Calculated properties

Q: What does r2SCAN+U give for NiPbNa<sub>2</sub>O<sub>4</sub> (Pbcm) (remark: without scattering by spins)?
A: The κ<sub>L</sub> along a at 300 K (BTE, r2SCAN+U) is 4.26 W/m·K, the lattice thermal conductivity along the b axis at 300 K (BTE, r2SCAN+U) is 4.67 W/m·K, the κ<sub>L</sub> along c at 300 K (r2SCAN+U, phonon BTE) is 3.22 W/m·K, the maximum directional κ<sub>L</sub> at 300 K from the r2SCAN+U phonon Boltzmann transport equation is 4.67 W/m·K and the orientation-averaged κ<sub>ph</sub> at 300 K with all elements monoisotopic (Boltzmann transport, r2SCAN with a Hubbard U correction) is 4.08 W/m·K.

Q: What does r2SCAN+U give for CuLiO<sub>2</sub> (P2<sub>1</sub>/c)?
A: The κ<sub>L</sub> along a at 300 K (BTE, r2SCAN+U) is 4.39 W/m·K, the lattice thermal conductivity along the b axis at 300 K (BTE, r2SCAN+U) is 3.82 W/m·K, the κ<sub>L</sub> along c at 300 K (r2SCAN+U, phonon BTE) is 5.46 W/m·K, the maximum directional κ<sub>L</sub> at 300 K from the r2SCAN+U phonon Boltzmann transport equation is 5.96 W/m·K, the phonon mean free path at 50% cumulative lattice thermal conductivity at 300 K (BTE, r2SCAN+U) is 19.4 nm and the orientation-averaged κ<sub>ph</sub> at 300 K with all elements monoisotopic (Boltzmann transport, r2SCAN with a Hubbard U correction) is 4.39 W/m·K.

Task: estimate the r2SCAN+U result for VO<sub>5</sub>As (Cc).
Answer: κ<sub>L</sub> along a at 300 K (BTE, r2SCAN+U) 5.50 W/m·K, lattice thermal conductivity along the b axis at 300 K (BTE, r2SCAN+U) 2.61 W/m·K, κ<sub>L</sub> along c at 300 K (r2SCAN+U, phonon BTE) 5.26 W/m·K, maximum directional κ<sub>L</sub> at 300 K from the r2SCAN+U phonon Boltzmann transport equation 6.28 W/m·K, phonon mean free path at 50% cumulative lattice thermal conductivity at 300 K (BTE, r2SCAN+U) 19.2 nm and orientation-averaged κ<sub>ph</sub> at 300 K with all elements monoisotopic (Boltzmann transport, r2SCAN with a Hubbard U correction) 3.98 W/m·K

Task: estimate the r2SCAN+U result for ZrNi<sub>3</sub>Y<sub>4</sub>O<sub>14</sub> (Pmna).
Answer: κ<sub>L</sub> along a at 300 K (BTE, r2SCAN+U) 4.03 W/m·K, lattice thermal conductivity along the b axis at 300 K (BTE, r2SCAN+U) 3.12 W/m·K, κ<sub>L</sub> along c at 300 K (r2SCAN+U, phonon BTE) 4.04 W/m·K, maximum directional κ<sub>L</sub> at 300 K from the r2SCAN+U phonon Boltzmann transport equation 4.04 W/m·K, phonon mean free path at 50% cumulative lattice thermal conductivity at 300 K (BTE, r2SCAN+U) 68.3 nm and orientation-averaged κ<sub>ph</sub> at 300 K with all elements monoisotopic (Boltzmann transport, r2SCAN with a Hubbard U correction) 3.75 W/m·K

Q: What does r2SCAN+U give for Cs3Cu5O4 (P21/c)?
A: The κ<sub>L</sub> along a at 300 K (BTE, r2SCAN+U) is 0.62 W/m·K, the lattice thermal conductivity along the b axis at 300 K (BTE, r2SCAN+U) is 0.54 W/m·K, the κ<sub>L</sub> along c at 300 K (r2SCAN+U, phonon BTE) is 0.49 W/m·K, the maximum directional κ<sub>L</sub> at 300 K from the r2SCAN+U phonon Boltzmann transport equation is 0.62 W/m·K, the phonon mean free path at 50% cumulative lattice thermal conductivity at 300 K (BTE, r2SCAN+U) is 13.1 nm and the orientation-averaged κ<sub>ph</sub> at 300 K with all elements monoisotopic (Boltzmann transport, r2SCAN with a Hubbard U correction) is 0.55 W/m·K.